DFT results

a free-standing (101) film of 8 cation layers cut from polar orthorhombic (Pca21) Hf0.5Zr0.5O2, polar axis c, Hf and Zr in alternate planes, with 1 × (O added as a peroxide) on each face per 37 Å² cell / HSE06 on r2SCAN+rVV10 geometries (remark: not checked against measurements; it may have no barrier to the lower form; only metastable; the k-mesh can miss a band edge) / surface ionization energy at the positive end of the polarization: 5.34 eV / ionization energy (IE) at the face with negative polarization charge: 7.70 eV / E$_{ea}$ (positively polarised face): 1.83 eV / electron affinity (negative polarization face): 4.19 eV / calculated energy band gap (counting any surface states): 3.5 eV
isolated slab with 6 metal-atom layers built from bulk P21/c ZrO$_{2}$ in the (010) orientation, with 2 H2O taken up on each face per 27 Å² cell / r2SCAN+rVV10 (remark: not checked against measurements; sensitive to the arrangement of H; the k-mesh can miss a band edge) / ionization energy averaged over both surfaces: 6.13 eV / electron affinity E$_{vac}$ − E$_{C}$ (avg. of both sides): 1.87 eV